## LiN (Immm)
r2SCAN meta-GGA results
lowest principal plasma energy: 2.13 eV
flat-surface solar absorptance: 45 %
light transmittance τ_v of a layer of thickness 200 nm under daylight illumination: 0.0 %

## ordered Ba0.75Sr0.25O (P6_3/mmc)
r2SCAN meta-GGA results
magnetic moment: 0.00 μ_B/atom

## Nb4PdSn2Si (I4/mcm)
r2SCAN meta-GGA results
ΔH_f: -0.44 eV per atom

## Zn6Ge3Se5S7 (Cm)
r2SCAN meta-GGA results
ΔH_f: -0.67 eV per atom